1. Cs4GeTe6 (P2_1/c, No. 14): r2SCAN+rVV10 shifted to the HSE06 gap refractive index (589 nm, nearly ⊥ bc plane) 2.76, b-axis refractive index at 589 nm 3.15, principal refractive index at 589 nm (axis inclined 5° to c) 3.49
2. CuAu-type CuInS2: r2SCAN shifted to the HSE06 gap ordinary refractive index at 589 nm 2.74, c-axis refractive index at 589 nm 2.88 [experimental value: CuInS2 (I-42d): refractive index = 2.6195 (at 1600 nm, in the basal plane, 298 K), refractive index = 2.5225 (at 10000 nm, along c)]
3. MgSn2Te4 (C2/m, No. 12): r2SCAN+rVV10 shifted to the HSE06 gap RI at 589 nm (vibration direction 12° from a) 4.14, principal refractive index at 589 nm (axis inclined 33° to c) 4.06, b-axis refractive index at 589 nm 4.12
4. KO7SeV2 (Pnma, No. 62): r2SCAN+U shifted to the HSE06 gap n_a(589 nm) 1.97, b-axis refractive index at 589 nm 2.00, c-axis refractive index at 589 nm 1.92
5. ClFr2H (R-3m, No. 166): r2SCAN+rVV10 shifted to the HSE06 gap ordinary refractive index at 589 nm 1.72, c-axis refractive index at 589 nm 1.73
6. KBa2Br5 (Immm): r2SCAN+rVV10 shifted to the HSE06 gap n_a(589 nm) 1.76, b-axis refractive index at 589 nm 1.78, c-axis refractive index at 589 nm 1.80
7. AgI4Pu (P2/m, No. 10): r2SCAN+rVV10 shifted to the HSE06 gap RI at 589 nm (vibration direction 26° from a) 2.22, principal refractive index at 589 nm (axis inclined 24° to c) 2.24, b-axis refractive index at 589 nm 2.30
8. N6Na3ScU2 (C2/m, No. 12): r2SCAN shifted to the HSE06 gap refractive index n for 589 nm light polarised normal to (001) 2.27, b-axis refractive index at 589 nm 2.88, n_a(589 nm) 2.89
9. H3LiO5S (Pna2_1, No. 33): r2SCAN shifted to the HSE06 gap n_a(589 nm) 1.52, b-axis refractive index at 589 nm 1.54, c-axis refractive index at 589 nm 1.50
10. FK5O13Si4Y2 (P2_1/m, No. 11): r2SCAN shifted to the HSE06 gap principal refractive index at 589 nm (axis inclined 37° to c) 1.61, RI at 589 nm (vibration direction 34° from a) 1.62, b-axis refractive index at 589 nm 1.63
11. cubanite (CuFe2S3) (Pnma): r2SCAN shifted to the HSE06 gap n_a(589 nm) 3.95, b-axis refractive index at 589 nm 4.33, c-axis refractive index at 589 nm 4.54
12. CuF6HgNa2 (P2_1/c, No. 14): r2SCAN shifted to the HSE06 gap refractive index (589 nm, nearly ⊥ bc plane) 1.53, b-axis refractive index at 589 nm 1.54, principal refractive index at 589 nm (axis inclined 5° to c) 1.57
13. RbScGeSe3 (P21/m): r2SCAN+rVV10 shifted to the HSE06 gap RI at 589 nm (vibration direction 31° from a) 2.63, principal refractive index at 589 nm (axis inclined 53° to c) 2.94, b-axis refractive index at 589 nm 4.40
14. CrMgN4Sr2 (Pmmn, No. 59): r2SCAN shifted to the HSE06 gap n_a(589 nm) 2.64, b-axis refractive index at 589 nm 2.90, c-axis refractive index at 589 nm 2.62
15. AsCeClO4 (C2/m, No. 12): r2SCAN shifted to the HSE06 gap b-axis refractive index at 589 nm 2.10, principal refractive index at 589 nm (axis inclined 4° to c) 2.31, refractive index (589 nm, nearly ⊥ bc plane) 2.49
16. KLiMgO2 (C2/m, No. 12): r2SCAN shifted to the HSE06 gap b-axis refractive index at 589 nm 1.64, principal refractive index at 589 nm (axis inclined 25° to c) 1.66, RI at 589 nm (vibration direction 55° from a) 1.68
17. CsF6Os (R-3, No. 148): r2SCAN shifted to the HSE06 gap ordinary refractive index at 589 nm 1.59, c-axis refractive index at 589 nm 1.60
18. ZnSeO3 (C2/m): r2SCAN+rVV10 shifted to the HSE06 gap n(589 nm) nearly ⊥ ab 1.79, b-axis refractive index at 589 nm 1.98, RI at 589 nm (vibration direction 6° from a) 2.01
19. CsO4OsRb2 (I-4m2, No. 119): r2SCAN shifted to the HSE06 gap ordinary refractive index at 589 nm 2.08, c-axis refractive index at 589 nm 1.74
20. CrO24P6Ti5 (P1, No. 1): r2SCAN+U shifted to the HSE06 gap principal refractive index at 589 nm (axis inclined 36° to c) 0.17, RI at 589 nm (vibration direction 58° from a) 1.79, index of refraction at 54° to the b-axis for a wavelength of 589 nm 1.80
21. AsFO (Cc, No. 9): r2SCAN+rVV10 shifted to the HSE06 gap RI at 589 nm (vibration direction 7° from a) 1.74, b-axis refractive index at 589 nm 1.74, n(589 nm) nearly ⊥ ab 1.85
22. CeFe3(BO3)4 (R32): r2SCAN+U shifted to the HSE06 gap ordinary refractive index at 589 nm 2.00, c-axis refractive index at 589 nm 1.96
23. CaCl2H (C2/m, No. 12): r2SCAN+rVV10 shifted to the HSE06 gap refractive index (589 nm, nearly ⊥ bc plane) 1.62, b-axis refractive index at 589 nm 1.66, principal refractive index at 589 nm (axis inclined 5° to c) 1.67
24. GeSe6Ti (C2/m, No. 12): r2SCAN+rVV10 shifted to the HSE06 gap n_a(589 nm) 3.43, b-axis refractive index at 589 nm 4.75, refractive index n for 589 nm light polarised normal to (001) 4.70
25. orthorhombic N4Zr3: r2SCAN shifted to the HSE06 gap n_a(589 nm) 3.18, b-axis refractive index at 589 nm 3.30, c-axis refractive index at 589 nm 3.44 [experimental value: N4Zr3 (phase not stated): refractive index = 3.2]
26. CdC2H3PO3·H2O (Pmn2_1, No. 31): r2SCAN+rVV10 shifted to the HSE06 gap n_a(589 nm) 1.64, b-axis refractive index at 589 nm 1.71, c-axis refractive index at 589 nm 1.78
27. La3InS6 (Cmc21): r2SCAN+rVV10 shifted to the HSE06 gap n_a(589 nm) 2.53, b-axis refractive index at 589 nm 2.50, c-axis refractive index at 589 nm 2.59
28. SrBeGe2O6 (C2/c): r2SCAN shifted to the HSE06 gap refractive index (589 nm, nearly ⊥ bc plane) 1.70, b-axis refractive index at 589 nm 1.71, principal refractive index at 589 nm (axis inclined 4° to c) 1.74
29. Tl2Ca3Cl8 (C2/m): r2SCAN+rVV10 shifted to the HSE06 gap principal refractive index at 589 nm (axis inclined 7° to c) 1.76, b-axis refractive index at 589 nm 1.76, refractive index (589 nm, nearly ⊥ bc plane) 1.78
30. Ba2CeSbO6 (C2/m): r2SCAN+U shifted to the HSE06 gap refractive index (589 nm, nearly ⊥ bc plane) 1.95, b-axis refractive index at 589 nm 1.95, principal refractive index at 589 nm (axis inclined 7° to c) 1.96
31. Pr(HCO2)3 (R3m, No. 160): r2SCAN shifted to the HSE06 gap ordinary refractive index at 589 nm 1.72, c-axis refractive index at 589 nm 1.70
32. CoFeO4Rh (P4_122, No. 91): r2SCAN+U shifted to the HSE06 gap ordinary refractive index at 589 nm 2.55, c-axis refractive index at 589 nm 2.57 [experimental value: CoFeO4Rh (spinel, Fd-3m): refractive index = 3 (ceramic, approximate, visible to near infrared, Kramers-Kronig of reflectance)]